compound, system, theory, remark, I_IR per cell (E ⊥ surface) [km/mol]
α-cristobalite SiO2(101) slab bearing 4.9 single silanols (≡Si-OH) per square nanometer of surface, "band of the antisymmetric N-C stretch of CH3 bonded to N (mixed with the rock of CH3 bonded to C; 2 modes per cell) at the reacting site after the step O-H* + Mo(NtBu)2(NMe2)2 → O-Mo(NtBu)2(NMe2)* + HNMe2, lateral cell size 1.6 nm²", rev-vdW-DF2, not checked against measurements; the product may have lower forms, 1.1